Simulation summary

Li2PbHg3Cl12 [C2/m, monoclinic]; HSE06+D3; mean atomic volume 25 Å³/atom
Zn3Te2I2 [I-42d, tetragonal]; r2SCAN+rVV10; crystal density 5.30 g/cm3; energy of cohesion 2.44 eV atom⁻¹
ZnTe, doped with 10^15.8 cm⁻³ Li, grown at 700 °C with anion share 1; r2SCAN; log₁₀ of the valence-band hole concentration in cm⁻³ 18.75; log₁₀ of the charge carried by compensating defects in e per cm³ 12.16; dopant chemical potential relative to saturation -1.14 eV
Tl3GaS3 [P-1]; G₀W₀@r2SCAN; calculated difference between the direct and fundamental G0W0 band gaps without excitonic effects 0.25 eV
MgTeO4 [Cmmm, orthorhombic]; r²SCAN; crystal density 5.38 g/cm3; E_hull (compound itself excluded from the hull) 21 meV per atom; energy of cohesion 4.31 eV atom⁻¹
Ba3Ga2Al6 [I4/mmm, tetragonal], (001) slab; GGA-PBE; specific surface energy 0.2 J/m^2
Si: silicon with 2 B added and 3 Si removed, structure adf2cc; r²SCAN; energy relative to the starting structure -0.39 eV
HfCl [R-3m, rhombohedral]; r2SCAN+rVV10; mean atomic volume 22 Å³/atom
KBeSb [P63/mmc]; HSE06; calculated minimum direct band gap 1.84 eV
KNaGdTaO5 [P4/nmm, tetragonal]; r²SCAN (remark: the magnetic order is undecided); maximum on-site magnetic moment 6.90 Bohr magnetons; saturation magnetisation μ_0M_s 0.62 T; energy of the lowest non-ferromagnetic order relative to the ferromagnetic state 0.0 meV per magnetic atom
SiO2 of TON topology incorporating 1 CF2 bridging units; r2SCAN-D4; binding energy of H2O 37.3 kJ mol⁻¹; ρ_calc 2.01 g/cm3
Cs2Ru3Rh3P5 [Imm2]; r2SCAN+rVV10; net magnetic moment μ 0.0 μB/atom
rock-salt TiN [Fm-3m]; GGA-PBE; E_form -1.7 eV atom⁻¹ [lab value: formation enthalpy = -80.5 kcal/mol, or -1.75 eV/atom (face-centred cubic)]
Ac3SbS3 [R3c, rhombohedral]; r2SCAN+rVV10; net magnetic moment μ 0.0 μB/atom
GaN: GaN with 1 C, 1 Ga and 1 O added, and 2 N removed, in charge state +1, structure 695c31; PBEsol; energy relative to the starting structure -0.50 eV
SrGeN2 [I-42d, tetragonal]; the study of doping limits (r2SCAN, against HSE06's band edges); p-type doping limit above the VBM 0.47 eV; n-type doping limit (E_CBM − E_F) 1.44 eV; max(n-type doping limit below CBM, p-type doping limit above VBM) 1.44 eV
PrRu2B2 [Fddd, orthorhombic]; r²SCAN (remark: 4f moments left out); net magnetic moment μ 0.0 μB/atom
Ca3Pb2Bi2O12 [R-3, rhombohedral], (0001) slab; r2SCAN+rVV10; ionisation potential from a semi-local functional 7.76 eV; EA (semi-local DFT) 6.01 eV
HfNCl [R-3m]; HSE06; calculated bandgap 3.2 eV [lab value: band gap = 3.5 eV (β, indirect, approximate)]
NiBe4Al [F-43m, cubic]; r²SCAN; mean atomic volume 9 Å³/atom
La2ON [R-3m, rhombohedral], (10-14) slab; r²SCAN; electron work function 2.1 eV
BaEuO2 [P4/nmm, tetragonal]; GGA-PBEsol; Hubbard-I promotion energy of an f electron into empty conduction states 1.2 eV
RbSnCl3 [Pnma, orthorhombic]; HSE06; calculated minimum direct band gap 4.12 eV
Ba5Nb2O10 [C222_1, orthorhombic]; HSE06; calculated minimum direct band gap 4.34 eV